r2SCAN+U predicts that manganomanganic oxide (Mn3O4) in I41/a, tetragonal has a calculated band gap E_g of 1.26 eV.
r2SCAN+rVV10 gives MoBrCl2 in Cmc21, orthorhombic a calculated smallest direct band-gap energy E_g,dir of 2.38 eV.